Computed values

SnCl3 in #12, under 8 GPa
functional: DFT-LDA
remark: doubtful: the cells may differ in a second way, such as a distortion that only some of them made, so their differences needn't come from the stated change
lowest Γ-point phonon frequency excluding acoustic modes (imaginary reported as negative): -49.69 cm⁻¹

SnHgS2 in #156
functional: MACE-MPA-0 (machine-learned potential)
remark: doubtful: it relaxed to a cell whose proportions differ from the given one's by over 8%
elastic stiffness c11: 57.55 GPa
elastic stiffness c12: 19.13 GPa
elastic stiffness c13: 0.32 GPa
elastic stiffness c33: 0.99 GPa
elastic stiffness c44: 0.00 GPa

Mo2SnS2Se4 in P3m1
functional: HSE06 hybrid DFT
remark: doubtful: it includes the strain energy of another functional's geometry
ΔEf: -0.48 eV per atom

ZrGe2 in Fddd, on the lattice of TaGe2
functional: MGGAC
calculated band-gap energy: 0.00 eV
lab value: unstrained ZrGe2 (oC12 (ZrSi2), Cmcm): band gap 0 eV (a metal, no gap)

ZnGa2SnN4 in #25
functional: rMGGAC
remark: doubtful
hole eff. mass (directional harmonic avg.): 0.839 mₑ

Ti3NbCu2 in #123
functional: PET-OMat-S (machine-learned potential)
K0: 122 GPa

Ta2AgPdAl2 in #12, lattice parameters set to Ta2CuPdAl2 values
functional: r2SCAN meta-GGA
remark: without LO-TO splitting
highest Γ-point phonon frequency: 518 cm⁻¹

Na2HgBr3Cl in #38
functional: r2SCAN meta-GGA
ΔEf: -1.40 eV per atom